Crystal & Case & Method & S rise (t = 9.22 fs) [angstrom] & S rise (t = 20.33 fs) [angstrom] & S rise (t = 35.26 fs) [angstrom] & S rise (t = 52.57 fs) [angstrom] & S rise (t = 77.73 fs) [angstrom] & S rise (t = 111.7 fs) [angstrom] \\
\hline
initially bare Mo(100), then modified (added S: 10.1 per nm²) & recoil ejection of S from the surface, kick along the outward normal to the S atom, which has 4 S-Mo bonds to the surface and is outermost, 0.79 nm² cell at 0 K, one trajectory after a recoil of 5.7 eV & r²SCAN molecular dynamics & 0.52 & 1.05 & 1.58 & 2.01 & 2.51 & 3.05 \\